Calculated properties

crystal, functional, closest atomic contact across the interface [Å], interface dipole (ID) [eV]
hexagonal Zr5Si3(10-10) on a hexagonal Si3N4(10-10) substrate, r2SCAN+rVV10, 2.31, -1.36